Computed values

| Crystal | Space group | Case | Functional | Remark | Phonon frequency (below which 50% of the heat is carried) [THz] | Phonon mean free path (below which 50% of the heat is carried) [nm] |
|---|---|---|---|---|---|---|
| MgO | Fm-3m | Au on Mg's site, charge -1, no free-carrier scattering, 1e20 defects/cm³, 300 K, relaxation-time approximation | HSE06 (partly with r2SCAN force constants) + T-matrix and Boltzmann transport | the same calculation in r2SCAN missed its lab check on dopants that give free carriers; the defect's scattering is probably a little low; may not be converged in the phonon mesh | 6.8 | 24 |